We ran r2SCAN+D3(BJ) on V_W× (next to 4 S and 2 Se) in TaW₃S₄Se₄ in #44 (24-atom supercell, elemental reference states) and found that its defect formation enthalpy ΔHf is 4.49 eV.

When V_Pt× in ZrIr₂Pt in #123 (32-atom supercell, elemental reference states) is calculated with TM (remark: doubtful: it includes the strain energy of another functional's geometry), the defect formation enthalpy ΔHf is 3.90 eV.

When V_Mg× in MgPdGa in #107 (27-atom supercell, elemental reference states) is calculated with PET-MAD-S 1.6 (machine-learned potential), the defect formation enthalpy ΔHf is 0.97 eV.

We ran r2SCAN meta-GGA on Cd_Hg× in Cd₄HgZnSe₆ in #156 (48-atom supercell, elemental reference states) and found that its defect formation enthalpy ΔHf is -1.05 eV.